First-principles data

an O vacancy with added N near the interface of amorphous HfO2 on amorphous InGaZn4O7, 0.6 Å into the amorphous InGaZn4O7 from interface 1 by r2SCAN (remark: one site in one model; a nearby site is lower; a lower state of another sort isn't counted; includes a wider rearrangement of the stack; a lower structure may be missing; not checked against measurements) -> reaction energy of passivation with N₂ as the atomic reservoir, EF at midgap of amorphous InGaZn₄O₇ (negative if exothermic) 2.36 eV, reaction energy of passivation by NH₃ with release of 3/2 H₂, Fermi level at midgap of amorphous InGaZn₄O₇ (negative = exothermic) 3.35 eV
an O vacancy with added N near the interface of amorphous SiO2 on amorphous InGaZnO4, 0.3 Å into the amorphous SiO2 from interface 1 by HSE06 (remark: one site in one model; a nearby site is lower; a lower state of another sort isn't counted; includes a wider rearrangement of the stack; not checked against measurements) -> reaction energy of passivation with N₂ as the atomic reservoir, EF at midgap of amorphous InGaZnO₄ (negative if exothermic) 1.25 eV, reaction energy of passivation by NH₃ with release of 3/2 H₂, Fermi level at midgap of amorphous InGaZnO₄ (negative = exothermic) 2.36 eV
oxygen-vacancy–nitrogen complex near the interface of an amorphous Al₂O₃ film on amorphous InGaZnO₄, 1.2 Å into the a-Al₂O₃ from interface 1 by HISS (remark: one site in one model; includes a wider rearrangement of the stack; a lower structure may be missing; not checked against measurements) -> reaction energy of passivation with N₂ as the atomic reservoir, EF at midgap of amorphous InGaZnO₄ (negative if exothermic) 2.84 eV, reaction energy of passivation by NH₃ with release of 3/2 H₂, Fermi level at midgap of amorphous InGaZnO₄ (negative = exothermic) 4.06 eV